Computed values

With r²SCAN+rVV10, we obtain for a free-standing (001) film of 12 cation layers cut from tetragonal (P42/nmc) Hf0.5Zr0.5O2 (indexed on a 3.6 × 3.6 × 5.2 Å cell, Hf and Zr in alternate planes, bare) (remark: not checked against measurements) a surface stress along the cell's 5.06 Å edge (positive if tensile) of 2.02 N/m, a surface stress perpendicular to the cell's 5.06 Å edge (positive if tensile) of 2.11 N/m and a magnitude of the shear surface stress along the cell's 5.06 Å edge of 6.04 N/m.